Computed values

With AM05, we obtain for Mn2Fe3Pt5 (P4/mmm) (keeping the Mn2Fe3Ni5 lattice) (remark: doubtful) a density of electronic states g(E) within roughly 0.2 eV on either side of the Fermi level of 1.109 states/eV per atom, a spin polarization around the Fermi energy of -7.89 % and a largest local spin magnetic moment μ_spin of 1.820 μB.
With DFT-LDA, we obtain for Ni3PdInBi (P-6m2) a density of electronic states g(E) within roughly 0.2 eV on either side of the Fermi level of 0.704 states/eV per atom.
Calculations on PtCu2Al3 (P-3m1) with WC yield a density of electronic states g(E) within roughly 0.2 eV on either side of the Fermi level of 0.236 states/eV per atom.
Calculations on ε-dititanium nitride (P42/mnm) (-1.5% strain applied along the [001] axis) with DFT (PBEsol) yield a density of electronic states g(E) within roughly 0.2 eV on either side of the Fermi level of 0.470 states/eV per atom, a strain energy Es of 3.609 meV per atom and a tension-positive uniaxial stress of -6.494 GPa.
Calculations on Ba2CuO2F2 (I4/mmm) (pressurized to 8 GPa) with DFT (PBEsol) yield a density of electronic states g(E) within roughly 0.2 eV on either side of the Fermi level of 0.101 states/eV per atom.
With HSE06 hybrid DFT, we obtain for Nb5Mo4 (P-3m1) a density of electronic states g(E) within roughly 0.2 eV on either side of the Fermi level of 0.544 states/eV per atom.
Calculations on eta-AuSn4 (Ccce) with HISS yield a density of electronic states g(E) within roughly 0.2 eV on either side of the Fermi level of 0.363 states/eV per atom.
Calculations on Ge4SiC5 (Cm) (+1.5% axial strain along [010] at fixed cross-section) with revTPSS (remark: doubtful) yield a density of electronic states g(E) within roughly 0.2 eV on either side of the Fermi level of 0.100 states/eV per atom.
With mBEEF, we obtain for V2TiSi2C5 (P3m1) (-0.5% biaxial strain in the (0001) plane) (remark: doubtful: the average over energy may be far from the value at the Fermi level itself, and can even change the other way) a density of electronic states g(E) within roughly 0.2 eV on either side of the Fermi level of 0.376 states/eV per atom.
With DFT (PBEsol), we obtain for Nb2RuCo3 (R-3m) ((0001) biaxial strain, ε = +1.5%) a density of electronic states g(E) within roughly 0.2 eV on either side of the Fermi level of 1.552 states/eV per atom, a strain energy Es of 7.918 meV per atom and a mean in-plane stress σ∥ (positive = tensile) of 6.474 GPa.
With r2SCAN meta-GGA, we obtain for FeNi2Au (R-3m) ((0001) biaxial strain, ε = -0.75%) a density of electronic states g(E) within roughly 0.2 eV on either side of the Fermi level of 0.881 states/eV per atom, a mean carrier speed at the Fermi energy of 3.756 10⁵ m/s, a spin polarization around the Fermi energy of -68.24 % and a largest local spin magnetic moment μ_spin of 3.094 μB.
Calculations on Ba2ZnPBi (Cmc21) with WC yield a density of electronic states g(E) within roughly 0.2 eV on either side of the Fermi level of 0.306 states/eV per atom.
Calculations on Fe4Ir2GaSi (P-4m2) with optB86b-vdW yield a density of electronic states g(E) within roughly 0.2 eV on either side of the Fermi level of 0.494 states/eV per atom, a spin polarization around the Fermi energy of -24.53 % and a largest local spin magnetic moment μ_spin of 2.805 μB.
With DFT-LDA, we obtain for hexagonal Sb2Te a density of electronic states g(E) within roughly 0.2 eV on either side of the Fermi level of 0.065 states/eV per atom.
With DFT (PBEsol), we obtain for InB3N2P2 (Pm) a density of electronic states g(E) within roughly 0.2 eV on either side of the Fermi level of 0.167 states/eV per atom.
Calculations on YCd2Al2 (I4/mmm) with r2SCAN+SOC yield a density of electronic states g(E) within roughly 0.2 eV on either side of the Fermi level of 0.220 states/eV per atom.
Calculations on In2AsSb2P5 (I-4m2) with HSE06 hybrid DFT yield a density of electronic states g(E) within roughly 0.2 eV on either side of the Fermi level of 0.280 states/eV per atom.
With vdW-DF-C09, we obtain for Zr3CuAs (Cmcm) a density of electronic states g(E) within roughly 0.2 eV on either side of the Fermi level of 0.854 states/eV per atom.
Calculations on V3Pb (Cmcm) with r2SCAN+rVV10 yield a density of electronic states g(E) within roughly 0.2 eV on either side of the Fermi level of 0.737 states/eV per atom.
With DFT (PBEsol), we obtain for Ca3Cd2Ge4 (C2/m) (keeping the Ca3In2Ge4 lattice) a density of electronic states g(E) within roughly 0.2 eV on either side of the Fermi level of 0.352 states/eV per atom.
With TM, we obtain for SbSe (Imm2) ((010) biaxial strain, ε = -1.5%) a density of electronic states g(E) within roughly 0.2 eV on either side of the Fermi level of 0.078 states/eV per atom.
Calculations on ZrHfCu (I4mm) with DFT (PBEsol) yield a density of electronic states g(E) within roughly 0.2 eV on either side of the Fermi level of 0.549 states/eV per atom, a mean carrier speed at the Fermi energy of 3.966 10⁵ m/s and a relative energy vs. the P4/nmm polymorph of -2.94 meV per atom.
Calculations on TiNi3SiGe (P-6m2) (pressurized to 2 GPa) with HSE06 hybrid DFT yield a density of electronic states g(E) within roughly 0.2 eV on either side of the Fermi level of 0.374 states/eV per atom.
With HSE06 hybrid DFT, we obtain for Mn5In2Al (I4/mmm) a density of electronic states g(E) within roughly 0.2 eV on either side of the Fermi level of 0.416 states/eV per atom, a spin polarization around the Fermi energy of -37.24 % and a largest local spin magnetic moment μ_spin of 3.709 μB.
With HSE06 hybrid DFT, we obtain for trigonal BaSi2 (P-3m1) (-1.5% biaxial strain in the (11-20) plane) a density of electronic states g(E) within roughly 0.2 eV on either side of the Fermi level of 0.229 states/eV per atom and a mean carrier speed at the Fermi energy of 6.751 10⁵ m/s.
With r2SCAN meta-GGA, we obtain for YZnIn (Imm2) a density of electronic states g(E) within roughly 0.2 eV on either side of the Fermi level of 0.481 states/eV per atom.
With r2SCAN+rVV10, we obtain for FeCo4Pt (P6/mmm) (+3% shear strain between [0001] and [11-20]) (remark: doubtful: the average over energy may be far from the value at the Fermi level itself, and can even change the other way) a density of electronic states g(E) within roughly 0.2 eV on either side of the Fermi level of 0.710 states/eV per atom.
Calculations on ε-nickel nitride (-2% strain applied along the [11-20] axis) with DFT (PBEsol) yield a density of electronic states g(E) within roughly 0.2 eV on either side of the Fermi level of 0.591 states/eV per atom, a strain energy Es of 2.470 meV per atom and a tension-positive uniaxial stress of -4.059 GPa.
Calculations on Cu2HfP2 (P-3m1) ((0001) biaxial strain, ε = -1%) with DFT (PBEsol) yield a density of electronic states g(E) within roughly 0.2 eV on either side of the Fermi level of 0.136 states/eV per atom, a strain energy Es of 2.639 meV per atom and a mean in-plane stress σ∥ (positive = tensile) of -2.867 GPa.
With r2SCAN meta-GGA, we obtain for Ta3Rh3Cu4 (P3m1) a density of electronic states g(E) within roughly 0.2 eV on either side of the Fermi level of 1.013 states/eV per atom.
With DFT (PBEsol), we obtain for CdZnO2 (I41/amd) (pressurized to 10 GPa) a density of electronic states g(E) within roughly 0.2 eV on either side of the Fermi level of 0.069 states/eV per atom.
With DFT (PBEsol), we obtain for ScNiCr2O6 (R3) (-1.2% strain applied along the [11-20] axis) a density of electronic states g(E) within roughly 0.2 eV on either side of the Fermi level of 0.499 states/eV per atom, a spin polarization around the Fermi energy of 99.95 %, a largest local spin magnetic moment μ_spin of 2.427 μB, a strain energy Es of 0.991 meV per atom and a tension-positive uniaxial stress of -2.626 GPa.